{"formula": "H₂O adsorbed on O-precovered Ir(211) with 9.1 O atoms per nm²", "case": "periodic surface cell of 1.09 square nanometres", "xc": "rev-vdW-DF2", "remark": "the layer has a lower arrangement that the search missed; the search may have missed a lower arrangement of the layer", "minimum bond length from adsorbed-species oxygen to surface iridium [Å]": 2.20, "longest intra-adsorbate O-H bond length [Å]": 1.02}